Calculated properties

## InB₃N₂P₂ in P3m1
PBEsol results
ρ_calc: 4.431 g/cm³
avg. NN distance r_NN: 1.831 Å
unit-cell edge length a: 3.122 Å
c lattice constant: 10.53 Å
mean distance d_avg of the 4 nearest atoms from the In site: 2.095 Å

## Re₂CoGa in Fm3̄m
PBEsol results
ρ_calc: 15.83 g/cm³
avg. NN distance r_NN: 2.575 Å
unit-cell edge length a: 5.946 Å
mean distance d_avg of the 8 nearest atoms from the Re site: 2.575 Å

## Ga₄PAsSb₂ in I4̄
LDA results
ρ_calc: 5.427 g/cm³
avg. NN distance r_NN: 2.431 Å
unit-cell edge length a: 5.783 Å
c lattice constant: 11.49 Å
mean distance d_avg of the 4 nearest atoms from the Ga site: 2.504 Å

## TiMo₃ in Cmmm
r2SCAN results
ρ_calc: 8.835 g/cm³
avg. NN distance r_NN: 2.710 Å
unit-cell edge length a: 3.157 Å
lattice parameter b: 4.516 Å
c lattice constant: 8.854 Å
mean distance d_avg of the 8 nearest atoms from the Ti site: 2.745 Å

## Mg3S2Se in P3m1
LDA results
ρ_calc: 2.606 g/cm³
avg. NN distance r_NN: 2.439 Å
unit-cell edge length a: 4.016 Å
c lattice constant: 9.853 Å
mean distance d_avg of the 4 nearest atoms from the Mg site: 2.462 Å

## InGaO₃ in Cm
PBEsol results
ρ_calc: 5.176 g/cm³
avg. NN distance r_NN: 1.876 Å
unit-cell edge length a: 5.444 Å
lattice parameter b: 10.55 Å
c lattice constant: 5.209 Å
angle β between the conventional lattice vectors a and c: 94.48 degrees

## In5AlP6 in P3m1
PBE results
ρ_calc: 4.281 g/cm³
avg. NN distance r_NN: 2.524 Å
unit-cell edge length a: 4.150 Å
c lattice constant: 20.47 Å
avg. 1NN shell distance (P site): 2.546 Å

## InSb₃Se₃Te₃ in R3m
PBE+D3(BJ) results
ρ_calc: 6.428 g/cm³
avg. NN distance r_NN: 2.909 Å
unit-cell edge length a: 4.157 Å
c lattice constant: 56.96 Å
mean distance d_avg of the 6 nearest atoms from the In site: 2.977 Å